Simulation summary

## Na9Ag3Sb4O16 (P2)
PBEsol results
volume: 12.9 Å³ per atom

## Au3Ag6In2, (001)-oriented film, ≈10-Å-thick layer, indices in the ordered crystal's lattice basis
PBEsol results
computed bandgap energy: 0.00 eV